First-principles data

formula & symmetry & theory & remark & result \\
\hline
AlCuCoW & P4mm & DFT (PBEsol) & without LO-TO splitting & highest optical phonon frequency at Γ 374 cm^-1 \\
Ga$_2$PtRu & P4/mmm & HSE06 hybrid DFT & - & DOS near E$_F$ (about ±0.2 eV) 0.151 states/eV per atom \\